Computed values

| crystal | case | method | remark | Hf 4f7/2 binding energy (referenced to the vacuum level of the adsorbate-free surface, calibrated to one measured line) [eV] |
|---|---|---|---|---|
| hydroxylated α-Al2O3(0001), with 15.3 bridging OH per nm² | Hf atom (in C12H30HfN3; bonded to 3 N, and to 3 O of the surface) of the adsorbed product of the step O-H* + Hf(NEt2)4 → O-Hf(NEt2)3* + HNEt2, coverage 0.73 per nm² | PBEsol ΔSCF on r2SCAN+rVV10 geometries | its lab check passed, but had no case like this; its calibration, in a metal, may not carry over; the product may have lower forms; less sure for a transition metal in a compound | 19.15 |